Computed values

barium tin oxide in C2/c, (10-1) slab; HSE06, as a correction to r2SCAN (remark: about 1.1 eV less on a face of like energy); E_vac − EC (HSE06): 3.65 eV; ionisation energy calculated with HSE06: 7.56 eV [experiment: BaSnO3 (Pm-3m): electron affinity = 3.91 eV, ionisation energy = 7.01 eV]
silver bismuth tungstate in C2/m, (110) slab; HSE06, as a correction to r2SCAN (remark: about 1.0 eV less on a face of like energy); E_vac − EC (HSE06): 3.41 eV; ionisation energy calculated with HSE06: 7.38 eV
TeO3 in R-3c, (21-31) surface; HSE06, as a correction to r2SCAN; E_vac − EC (HSE06): 5.51 eV; ionisation energy calculated with HSE06: 8.53 eV
Nd6OsO12 in R-3, (0001) slab; HSE06, as a correction to r2SCAN (remark: 4f levels left out); E_vac − EC (HSE06): 4.04 eV; ionisation energy calculated with HSE06: 5.47 eV
Sr2LaSbO6 in P21/c, (001) surface; HSE06, as a correction to r2SCAN (remark: edges about 1.0 eV deeper on a face of like energy); E_vac − EC (HSE06): 0.04 eV; ionisation energy calculated with HSE06: 5.63 eV
CsCuO in Cmcm, (110) surface; HSE06, as a correction to r2SCAN; E_vac − EC (HSE06): 0.11 eV; HSE06 ionization potential of the most stable surface: 2.51 eV
tetragonal Sr2CaWO6, (110) slab; HSE06, as a correction to r2SCAN (remark: from the mean of two faces 0.9 eV apart; the crystal distorts in a learned potential); E_vac − EC (HSE06): 1.68 eV; HSE06 ionization potential of the most stable surface: 6.29 eV
zircon thorium germanate, (100) slab; HSE06, as a correction to r2SCAN; E_vac − EC (HSE06): 2.50 eV; ionisation energy calculated with HSE06: 8.34 eV
barium chlorate in Fdd2, (010) slab; HSE06, as a correction to r2SCAN; E_vac − EC (HSE06): 1.02 eV; HSE06 ionization potential of the most stable surface: 8.29 eV
ordered CdTe0.5Se0.5 in P-4m2, (100) slab; HSE06, as a correction to r2SCAN; E_vac − EC (HSE06): 4.62 eV; HSE06 ionization potential of the most stable surface: 5.93 eV
Cu3VO6 in Cmc2_1, (130) slab; HSE06, as a correction to r2SCAN; E_vac − EC (HSE06): 6.22 eV; ionisation energy calculated with HSE06: 8.42 eV
M-type gadolinium tantalate, (010) slab; HSE06, as a correction to r2SCAN; E_vac − EC (HSE06): 2.72 eV; ionisation energy calculated with HSE06: 8.45 eV
NaTbSi2O6 in P-1, (001) slab; HSE06, as a correction to r2SCAN (remark: 4f levels left out); E_vac − EC (HSE06): 0.76 eV; HSE06 ionization potential of the most stable surface: 6.75 eV
BaSb2O6 in P-31m, (0001) surface; HSE06, as a correction to r2SCAN (remark: about 2.8 eV more on a face of like energy); E_vac − EC (HSE06): 0.76 eV; HSE06 ionization potential of the most stable surface: 5.69 eV
trirutile Cr2WO6, (110) slab; HSE06, as a correction to r2SCAN; E_vac − EC (HSE06): 5.14 eV; ionisation energy calculated with HSE06: 7.96 eV
Lu2Te4O11 in C2/c, (001) surface; HSE06, as a correction to r2SCAN; E_vac − EC (HSE06): 1.42 eV; ionisation energy calculated with HSE06: 6.13 eV